Computed values

Task: estimate the DFT-r2SCAN result for NiCuAs (F-43m).
Answer: ρ 7.831 g/cm³, average nearest-neighbor distance 2.386 Å, a-axis length 5.509 Å and average distance from the Cu site to its 4 nearest neighbors 2.386 Å

Q: What does DFT-r2SCAN give for La2AgNiSb2 (P-6m2)?
A: The ρ is 7.428 g/cm³, the average nearest-neighbor distance is 2.850 Å, the a-axis length is 4.536 Å, the c-axis length is 8.630 Å and the average distance from the Ag site to its 3 nearest neighbors is 2.619 Å.

Q: What does DFT-r2SCAN give for Hf2WRu (P4/mmm)?
A: The ρ is 15.17 g/cm³, the average nearest-neighbor distance is 2.823 Å, the a-axis length is 3.249 Å, the c-axis length is 6.659 Å and the average distance from the W site to its 8 nearest neighbors is 2.866 Å.

Task: estimate the r2SCAN+D3(BJ) result for Ag4Br2I3Cl3 (Cm).
Answer: ρ 5.210 g/cm³, average nearest-neighbor distance 2.598 Å, a-axis length 14.32 Å, unit-cell edge length b 7.489 Å, c-axis length 7.472 Å and ∠(a, c) of the conventional cell 120.9 deg

Q: What does DFT-PBEsol give for CuYGeS4 (I-4)?
A: The ρ is 4.121 g/cm³, the average nearest-neighbor distance is 2.307 Å, the a-axis length is 6.296 Å, the c-axis length is 7.183 Å and the average distance from the Y site to its 4 nearest neighbors is 2.751 Å.

Task: estimate the DFT-HSE06 result for LaLuCu2O2S2 (P4mm).
Answer: ρ 7.008 g/cm³, average nearest-neighbor distance 2.316 Å, a-axis length 3.880 Å, c-axis length 8.455 Å and average distance from the S site to its 4 nearest neighbors 2.414 Å

Task: estimate the DFT-r2SCAN result for CrB3 (R-3m).
Answer: ρ 4.437 g/cm³, average nearest-neighbor distance 1.827 Å, a-axis length 5.128 Å, c-axis length 8.325 Å and average distance from the Cr site to its 12 nearest neighbors 2.202 Å

Q: What does DFT-r2SCAN give for V2MoFe (Fm-3m)?
A: The ρ is 8.196 g/cm³, the average nearest-neighbor distance is 2.556 Å, the a-axis length is 5.902 Å and the average distance from the Mo site to its 8 nearest neighbors is 2.556 Å.

Q: What does DFT-r2SCAN give for Ta3Ni (Pm-3n)?
A: The ρ is 15.38 g/cm³, the average nearest-neighbor distance is 2.607 Å, the a-axis length is 5.065 Å and the average distance from the Ni site to its 12 nearest neighbors is 2.831 Å.

Task: estimate the DFT-r2SCAN result for In3BN4 (P-43m).
Answer: ρ 6.811 g/cm³, average nearest-neighbor distance 1.838 Å, a-axis length 4.646 Å, average distance between B and its 4 nearest neighbours 1.643 Å and average distance between In and its 4 nearest neighbours 2.163 Å

Task: estimate the DFT-HSE06 result for Sc2MoN4 (Fddd).
Answer: ρ 4.505 g/cm³, average nearest-neighbor distance 1.921 Å, a-axis length 6.235 Å, unit-cell edge length b 9.943 Å, c-axis length 11.51 Å and average distance between Mo and its 4 nearest neighbours 1.834 Å

Task: estimate the DFT-r2SCAN result for Mg3ZnGe2O8 (R-3m).
Answer: ρ 4.834 g/cm³, average nearest-neighbor distance 1.864 Å, a-axis length 5.865 Å, c-axis length 14.24 Å, average distance between Mg and its 6 nearest neighbours 2.068 Å and average distance between Zn and its 6 nearest neighbours 2.088 Å

Task: estimate the DFT-r2SCAN result for Ti3Ga (Pm-3n).
Answer: ρ 5.483 g/cm³, average nearest-neighbor distance 2.602 Å, a-axis length 5.055 Å and average distance from the Ti site to its 14 nearest neighbors 2.938 Å

Q: What does DFT-r2SCAN give for CaLaAuIn (F-43m)?
A: The ρ is 7.394 g/cm³, the average nearest-neighbor distance is 3.296 Å, the a-axis length is 7.611 Å and the average distance from the In site to its 8 nearest neighbors is 3.296 Å.

Task: estimate the DFT-r2SCAN result for double perovskite Ba2LuBiO6.
Answer: ρ 8.069 g/cm³, average nearest-neighbor distance 2.286 Å, a-axis length 8.532 Å and average distance from the Bi site to its 6 nearest neighbors 2.093 Å

Task: estimate the DFT-HSE06 result for Sr2Ca2Pb2P2BiSb (Cm).
Answer: ρ 5.392 g/cm³, average nearest-neighbor distance 2.913 Å, a-axis length 17.15 Å, unit-cell edge length b 4.511 Å, c-axis length 8.459 Å and ∠(a, c) of the conventional cell 90.05 deg